formula	symmetry	method	calculated E_gap [eV]
NaGeOsO5	C2/c, monoclinic	HSE	2.33
ZnFe2AsO4	C2/c	HSE	0.00
RbKS	Pnma, orthorhombic	r2SCAN+rVV10	2.90
C6H22B10Ge2	P2/c	HSE	5.85